Q: What does AM05 give for NbMo7 (P4/mmm)?
A: The density of states within about 0.2 eV of the Fermi energy is 0.515 states/eV per atom.